Computed values

PdSi3P4 in I-42m | SevenNet-l3i5 (machine-learned potential) | ΔHf: -0.2 eV atom⁻¹
ordered MoSe1.5Te0.5 in P3m1 | LDA (remark: doubtful: it includes the strain energy of another functional's geometry) | ΔHf: -0.6 eV atom⁻¹
AgIn2Cl7 in R-3m | vdW-DF-cx | ΔHf: -0.9 eV atom⁻¹
Ba3Sr3Zn2CdSn3 in Imm2 | r²SCAN+D3(BJ) | ΔHf: -0.6 eV atom⁻¹
TaHf2C2 in R-3m | r²SCAN+rVV10 (remark: doubtful: it includes the strain energy of another functional's geometry) | ΔHf: -0.9 eV atom⁻¹
NaAlSe2 in I-42d | HSE06 (remark: doubtful: it includes the strain energy of another functional's geometry) | ΔHf: -1.2 eV atom⁻¹
ZnHfO3 in R-3 | LDA (remark: doubtful: it includes the strain energy of another functional's geometry) | ΔHf: -2.9 eV atom⁻¹
In3Ga2N2Sb3 in C2 | PET-MAD-S 1.6 (machine-learned potential) | ΔHf: -0.1 eV atom⁻¹
C24F16N2 in P2_1/c | SevenNet-l3i5+D3(BJ) (machine-learned potential) | ΔHf: -0.7 eV atom⁻¹
B6NSb5 in Pmm2 | LDA (remark: doubtful: it includes the strain energy of another functional's geometry) | ΔHf: 0.5 eV atom⁻¹
ordered Sn0.375Ge0.625 in R3m | mBEEF (remark: doubtful: it includes the strain energy of another functional's geometry) | ΔHf: 0.1 eV atom⁻¹
InGa4As3Bi2 in R3m | PBEsol | ΔHf: -0.1 eV atom⁻¹
GaAl3N2P2 in P3m1 | PBEsol | ΔHf: -0.5 eV atom⁻¹
Ti3VMoC5 in Cm | PBEsol | ΔHf: -0.7 eV atom⁻¹
ZrTa2W8 in C2/m | PBEsol | ΔHf: 0.0 eV atom⁻¹
Ru4FeGa5 in P4/mmm | r2SCAN | ΔHf: -0.3 eV atom⁻¹
LiBa4Nb3O12 in Im-3m | AM05 (remark: doubtful: it includes the strain energy of another functional's geometry) | ΔHf: -2.8 eV atom⁻¹
Ni3C in P6_322 | PBEsol | ΔHf: 0.0 eV atom⁻¹ [experiment: Ni3C (R-3c): formation enthalpy 9.2 kcal/mol (298 K)]
HfSTe in P2_1/m | rMS-RPBEl (remark: doubtful: it includes the strain energy of another functional's geometry) | ΔHf: -1.2 eV atom⁻¹
Pb2SnMgTe4 in C2/m | SevenNet-l3i5 (machine-learned potential) | ΔHf: -0.5 eV atom⁻¹
Cd3Mg2Te5 in R3m | PBEsol | ΔHf: -0.6 eV atom⁻¹
SrCu4Ge3 in P4/mmm | rev-vdW-DF2 (remark: doubtful: it includes the strain energy of another functional's geometry) | ΔHf: -0.2 eV atom⁻¹
Sn6N6TeS2 in P-31m | r2SCAN | ΔHf: 0.2 eV atom⁻¹
Ca10N4SeS3 in P1 | TM (remark: doubtful: it includes the strain energy of another functional's geometry) | ΔHf: -1.4 eV atom⁻¹